Simulation summary

When the reaction C4H9S* + H2 → BuSH + H* at a full inhibitor layer of butanethiol (bound by BuSH + OH* → C4H9S* + H2O; 3.0 per nm²) on hydroxylated monoclinic ZrO$_{2}$($\bar{1}$11) facet bearing 4.5 bridging OH groups per square nanometer (A = 1.33 nm², P = 10 Pa) is calculated with transition-state theory on HSE06-D3(BJ)//r2SCAN+rVV10 (remark: r2SCAN+rVV10 missed its lab check on layers' densities and losses; a higher saddle may lie on the way; the reference surface relaxed to a lower form; the surface rearranged as it relaxed), the E$_{a}$(from adsorbed state, 250 °C) in the Arrhenius rate law is 0.80 eV, the log10 of the first-order rate constant for reaction of the adsorbed species, in s⁻¹, at 250 °C is 4.6, the base-10 logarithm of the reverse rate coefficient in s⁻¹ at 250 °C is 12.7 and the log10 γ (γ = reaction probability per collision) at 250 °C is -16.5.
When an N atom (in a molecule with no bond to the surface; bonded to 2 C and Hf; one of 3 alike) of intact adsorbed HfCp(NMe2)3 on amorphous SiO$_{2}$ surface at a coverage of 4.1 Si-CH$_{3}$ groups per nm² (coverage 0.69 × 10¹⁴ cm⁻²) is calculated with r2SCAN+rVV10 (remark: one small patch, and a learned potential made the glass), the d(N–C) is 1.45 Å, the d(N–Hf) is 2.04 Å and the height above the topmost non-hydrogen atom of the adsorbate-free surface is 0.4 Å.
When I transfer from adsorbed SiI$_{3}$ to the Si/Ti-terminated C54-TiSi$_{2}$(131) surface (unit cell with a < b < c) to give SiI$_{2}$* and I* is calculated with RPBE//rev-vdW-DF2 (remark: not checked against measurements), the reaction energy relative to isolated adsorbed species, without coadsorbate interactions is -0.53 eV.
When an In atom (neighbours O at 2.05, 2.23, 2.27 and 2.30 Å; nearest metal In at 3.10 Å; 1.74 Å from the defect) with the most spin in its sphere at an O vacancy (charge +1; the missing O was bonded to 3 In and 1 Zn; nearest metals In at 1.7 Å, Zn at 2.4 Å, In at 2.7 Å, In at 2.9 Å and In at 2.9 Å) in amorphous indium-zinc oxide (5:1 In:Zn) is calculated with HSE06 on r2SCAN geometries (remark: a learned potential made the glass; it may ionize in a larger cell; this form is never the stable one in HSE06), the integrated s spin density within the atom's PAW sphere is 0.150 electrons, the p-orbital spin population in the atom's PAW sphere is 0.049 electrons and the local d spin magnetization in the PAW sphere is 0.001 electrons.
We ran HSE06-D3(BJ)//r2SCAN+rVV10 on butanal adsorbed on β-Si3N4(0001) with 6.0 OH and 6.0 NH per nm² (1.50 nm² cell) (remark: not checked against measurements; the slab has a lower form) and found that its molecular ΔE$_{ads}$ (negative for binding) is -0.75 eV.
We ran r2SCAN+rVV10 on trichloro(cyclopentadienyl)hafnium adsorbed on clean W(110) surface (slab cell with a surface area of 1.13 nm²) (remark: the adsorbed molecule has a nearly broken bond) and found that its nearest-neighbour distance from the molecule's Hf to surface W is 2.88 Å, its nearest-neighbour distance from the molecule's Cl to surface W is 2.55 Å, its maximum adsorption-induced Hf–Cl bond stretching in the molecule is 20 % and its q$_{Bader}$ of the adsorbed molecule is -0.69 e.
We ran PBEsol ΔSCF on r2SCAN+rVV10 geometries on an F atom (bonded to Zn and Ga of the surface) of reacted CF2 (split into CF (on Ga and O) and F (on Ga and Zn)) on bare amorphous InGaZnO4 (coverage 0.86 per nm²) (remark: not checked against measurements; one small patch, and a learned potential made the glass; other products may be lower) and found that its F 1s XPS chemical shift referenced to the F atom bonded to C in the free CF$_{2}$ molecule is -5.38 eV.
We ran rev-vdW-DF2//r2SCAN+rVV10 on originally adsorbate-free NiSi(010) (space group setting Pnma, shortest cell edge b) after an uptake of 7.1 F atoms/nm² (A = 1.13 nm² per surface cell) (remark: a rebuilt layer, which a real surface needn't reach; the starting surface has a lower form) and found that its WF is 6.24 eV and its work function change upon surface modification is 1.37 eV.